At the HSE06 hybrid DFT level, Ge2O6Tc (space group No. 1) shows a computed bandgap of 2.6 eV.
At the vdW-DF3-opt2 level, SSb2Te2 (space group No. 166) shows a computed bandgap of 0.0 eV.